Simulation summary

crystal & symmetry & system & functional & remark & substitution energy [eV] \\
\hline
YVO4 & I41/amd & Nb substituting for Y, 1 in 6 & hybrid DFT (HSE06) & doubtful: it includes the strain energy of another functional's geometry & 5.64 \\
BaSi2-type BaGe$_2$ & - & La-for-Ba substitution (9-fold site), sublattice concentration 1/16 & DFT (LDA) & doubtful: it includes the strain energy of another functional's geometry & 0.14 \\
V$_2$MoAl & No. 131 & Re-for-Mo substitution, sublattice concentration 1/8 & MACE-MPA-0 (machine-learned potential) & - & -0.12 \\
B$_4$PAs$_2$Sb & No. 160 & Si-for-B substitution (next to 4 As), sublattice concentration 1/16 & MACE-MPA-0 (machine-learned potential) & - & 0.71 \\
RbLaTl2Br6 & R3 & strontium-on-rubidium substitution, substitution level 1/4 & PET-OMat-S (machine-learned potential) & - & -0.65 \\
Cd3Zn5S5Se3 & Pm & P substituting for Se (next to 3 Cd and 1 Zn), 1 in 6 & MACE-MPA-0 (machine-learned potential) & - & 1.26 \\
Ag3AsS4 & Pmn21 & W substituting for Ag (site 2 of 2), 1 in 12 & r²SCAN-L & doubtful: it includes the strain energy of another functional's geometry & -0.91 \\
TaMoC$_2$ & No. 143 & Zr-for-Ta substitution (site 1 of 3), sublattice concentration 1/9 & DFT (r2SCAN) & - & 0.56 \\
Ti$_2$As & No. 157 & Sc-for-Ti substitution (12-fold site), sublattice concentration 1/18 & hybrid DFT (HSE06) & - & 0.01 \\
Sn3Te & P4/mmm & Pb substituting for Sn (next to 4 Sn and 2 Te), 1 in 24 & DFT (LDA) & doubtful: it includes the strain energy of another functional's geometry & 0.01 \\
delafossite ScCuO$_2$ & No. 166 & La-for-Sc substitution, sublattice concentration 1/13 & hybrid DFT (HSE06) & doubtful: it includes the strain energy of another functional's geometry & 1.50 \\
Ga$_7$AlN$_5$As$_3$ & No. 1 & Cd-for-Ga substitution (site 7 of 7), sublattice concentration 1/14 & DFT-PBEsol & doubtful & -0.16 \\
FePd$_3$ & No. 194 & Co-for-Fe substitution, sublattice concentration 1/6 & DFT (r2SCAN) & - & 0.71 \\
Sc$_6$MoAs$_2$ & No. 189 & Lu-for-Sc substitution (12-fold site), sublattice concentration 1/18 & hybrid DFT (HSE06) & - & 0.45 \\
HfGe$_4$SiN$_8$ & No. 160 & C-for-N substitution (next to 1 Si), sublattice concentration 1/32 & DFT-PBEsol & - & 3.38 \\
Ti & No. 191 & substitutional Sc (14-fold site), sublattice concentration 1/36 & DFT-PBEsol & - & 0.22 \\
Ga3Al2P4Sb & Cm & Sn substituting for Al (next to 4 P), 1 in 6 & DFT (r2SCAN) & - & 2.37 \\
Tl$_2$Pd$_3$Se$_4$ & No. 69 & Mg-for-Tl substitution, sublattice concentration 1/8 & PET-OMat-S (machine-learned potential) & doubtful: it relaxed to a cell whose proportions differ from the given one's by over 8% & 0.04 \\
ScOF & Pnma & N substituting for O, 1 in 16 & DFT-PBEsol & - & 5.96 \\
PbO & P4/nmm & Rh substituting for Pb, 1 in 16 & rVV10 & - & 2.29 \\
CaZn$_2$Si$_2$ & No. 139 & As-for-Si substitution, sublattice concentration 1/10 & PET-OMat-S (machine-learned potential) & - & -0.05 \\
CaAu$_8$Al$_4$ & No. 12 & Ge-for-Al substitution, sublattice concentration 1/8 & hybrid DFT (HSE06) & - & 1.30 \\
Ga$_5$Al$_3$P$_5$As$_3$ & No. 1 & Zn-for-Al substitution (next to 1 As, 1 Ga and 2 P), sublattice concentration 1/6 & DFT-PBEsol & - & 0.76 \\
Hf$_3$TiS$_5$Se$_3$ & No. 8 & Sb-for-Se substitution (next to 2 Hf and 1 Ti), sublattice concentration 1/9 & PET-OMAD-S+D3(BJ) (machine-learned potential) & - & 2.22 \\